Calculated properties

compound & system & functional & interatomic separation r(N-Be) for the 3 Be atoms closest to N [Å] & harmonic nitrogen–beryllium stretch constant for the 3 closest beryllium atoms [eV/Å²] & interatomic distance r(N–Be) to the 4th closest Be atom [Å] & bond-stretching force constant k between N and its 4th closest Be atom [eV/Å²] \\
\hline
bromellite (beryllium monoxide) & N-for-O substitution, neutral, 1 unpaired electron & r²SCAN & 1.64 & 8.9 & 1.92 & 0.4 \\